formula  space group  case  theory  remark  result
Co1 Fe1 Mn2 (100) surface  I4/mmm  3.4 Å thick film  PBEsol  -  E_vac − E_F 4.25 eV
As1 Fr1 Li2 (010) surface  Pmmn  17.6 Å thick film  HISS  -  calculated bandgap 1.24 eV
Hf2V3Co  R-3m  neutral Co vacancy, 24-atom cell  r2SCAN  doubtful: the average over energy may be far from the value at the Fermi level itself, and can even change the other way  density of states within about 0.4 eV of the Fermi energy 1.157 states/eV per atom
Ni7In3  C2/m  -  PBEsol+DMFT  -  long-time d-shell moment in the paramagnet (maximum over sites) 0.200 Bohr magnetons; largest instantaneous d-electron local moment 1.002 Bohr magnetons; quasi-particle mass in units of the bare band mass 1.671